Simulation summary

crystal & space group & system & functional & magnetic moment [Bohr magnetons per atom] \\
\hline
Fe$_2$Pt$_5$Zn & I4/mmm & alternating spin-up and spin-down (001) planes & hybrid DFT (HSE06) & 0.00 \\
MgVO$_3$ & Cmcm & - & DFT (LDA) & 0.20 \\